## gaseous Hf(NMe2)3(OH), name: tris(dimethylamido)(hydroxo)hafnium
binary-encounter-Bethe (BEB) theory on Hartree-Fock orbitals with an ωB97M-V threshold results
remark: not checked against measurements; Hartree-Fock's electronic state may differ from DFT's
rate coefficient for ionization by electron impact (Maxwell–Boltzmann distribution, k_BT_e = 2 eV): 9.6e-16 m³/s
rate coefficient for ionization by electron impact (Maxwell–Boltzmann distribution, k_BT_e = 3 eV): 6.4e-15 m³/s
rate coefficient for ionization by electron impact (Maxwell–Boltzmann distribution, k_BT_e = 5 eV): 3.8e-14 m³/s
rate coefficient for ionization by electron impact (Maxwell–Boltzmann distribution, k_BT_e = 10 eV): 1.9e-13 m³/s

## gaseous SbHCl, name: chlorohydridoantimony
binary-encounter-Bethe (BEB) theory on Hartree-Fock orbitals with an ωB97M-V threshold results
remark: not checked against measurements
rate coefficient for ionization by electron impact (Maxwell–Boltzmann distribution, k_BT_e = 2 eV): 4e-16 m³/s
rate coefficient for ionization by electron impact (Maxwell–Boltzmann distribution, k_BT_e = 3 eV): 2.8e-15 m³/s
rate coefficient for ionization by electron impact (Maxwell–Boltzmann distribution, k_BT_e = 5 eV): 1.6e-14 m³/s
rate coefficient for ionization by electron impact (Maxwell–Boltzmann distribution, k_BT_e = 10 eV): 7.1e-14 m³/s

## gaseous [MgF2]2, name: magnesium difluoride dimer
binary-encounter-Bethe (BEB) theory on Hartree-Fock orbitals with an ωB97M-V threshold results
remark: not checked against measurements; its ionization threshold is unsure
rate coefficient for ionization by electron impact (Maxwell–Boltzmann distribution, k_BT_e = 2 eV): 4.2e-17 m³/s
rate coefficient for ionization by electron impact (Maxwell–Boltzmann distribution, k_BT_e = 3 eV): 5.5e-16 m³/s
rate coefficient for ionization by electron impact (Maxwell–Boltzmann distribution, k_BT_e = 5 eV): 5.3e-15 m³/s
rate coefficient for ionization by electron impact (Maxwell–Boltzmann distribution, k_BT_e = 10 eV): 3.7e-14 m³/s

## gaseous LiF, name: lithium fluoride
binary-encounter-Bethe (BEB) theory on Hartree-Fock orbitals with an ωB97M-V threshold results
remark: not checked against measurements
rate coefficient for ionization by electron impact (Maxwell–Boltzmann distribution, k_BT_e = 2 eV): 5.4e-17 m³/s
rate coefficient for ionization by electron impact (Maxwell–Boltzmann distribution, k_BT_e = 3 eV): 5.2e-16 m³/s
rate coefficient for ionization by electron impact (Maxwell–Boltzmann distribution, k_BT_e = 5 eV): 3.6e-15 m³/s
rate coefficient for ionization by electron impact (Maxwell–Boltzmann distribution, k_BT_e = 10 eV): 1.9e-14 m³/s

## gaseous Ir(SiH3)(CO)2, name: dicarbonyl(silyl)iridium
binary-encounter-Bethe (BEB) theory on Hartree-Fock orbitals with an ωB97M-V threshold results
remark: not checked against measurements; Hartree-Fock's electronic state may differ from DFT's
rate coefficient for ionization by electron impact (Maxwell–Boltzmann distribution, k_BT_e = 2 eV): 5.5e-16 m³/s
rate coefficient for ionization by electron impact (Maxwell–Boltzmann distribution, k_BT_e = 3 eV): 3.9e-15 m³/s
rate coefficient for ionization by electron impact (Maxwell–Boltzmann distribution, k_BT_e = 5 eV): 2.3e-14 m³/s
rate coefficient for ionization by electron impact (Maxwell–Boltzmann distribution, k_BT_e = 10 eV): 1.1e-13 m³/s

## gaseous Co(CO), name: carbonylcobalt
binary-encounter-Bethe (BEB) theory on Hartree-Fock orbitals with an ωB97M-V threshold results
remark: not checked against measurements; Hartree-Fock's electronic state may differ from DFT's; spin-contaminated
rate coefficient for ionization by electron impact (Maxwell–Boltzmann distribution, k_BT_e = 2 eV): 8.5e-16 m³/s
rate coefficient for ionization by electron impact (Maxwell–Boltzmann distribution, k_BT_e = 3 eV): 3.7e-15 m³/s
rate coefficient for ionization by electron impact (Maxwell–Boltzmann distribution, k_BT_e = 5 eV): 1.4e-14 m³/s
rate coefficient for ionization by electron impact (Maxwell–Boltzmann distribution, k_BT_e = 10 eV): 5e-14 m³/s

## gaseous CHFBr, name: bromofluoromethyl radical
binary-encounter-Bethe (BEB) theory on Hartree-Fock orbitals with an ωB97M-V threshold results
remark: not checked against measurements
rate coefficient for ionization by electron impact (Maxwell–Boltzmann distribution, k_BT_e = 2 eV): 1.8e-16 m³/s
rate coefficient for ionization by electron impact (Maxwell–Boltzmann distribution, k_BT_e = 3 eV): 1.4e-15 m³/s
rate coefficient for ionization by electron impact (Maxwell–Boltzmann distribution, k_BT_e = 5 eV): 8.8e-15 m³/s
rate coefficient for ionization by electron impact (Maxwell–Boltzmann distribution, k_BT_e = 10 eV): 4.5e-14 m³/s

## gaseous ZrH2F, name: fluorodihydridozirconium
binary-encounter-Bethe (BEB) theory on Hartree-Fock orbitals with an ωB97M-V threshold results
remark: not checked against measurements; Hartree-Fock's electronic state may differ from DFT's
rate coefficient for ionization by electron impact (Maxwell–Boltzmann distribution, k_BT_e = 2 eV): 3.8e-16 m³/s
rate coefficient for ionization by electron impact (Maxwell–Boltzmann distribution, k_BT_e = 3 eV): 2.3e-15 m³/s
rate coefficient for ionization by electron impact (Maxwell–Boltzmann distribution, k_BT_e = 5 eV): 1.2e-14 m³/s
rate coefficient for ionization by electron impact (Maxwell–Boltzmann distribution, k_BT_e = 10 eV): 5.3e-14 m³/s